1. trigonal Ni6Ag3Zn2In13 (space group P3m1, no. 156): r²SCAN crystal density 8.33 g cm⁻³, cohesive energy (E_coh) 3.08 eV/atom, density of states at the Fermi level 0.34 per eV per atom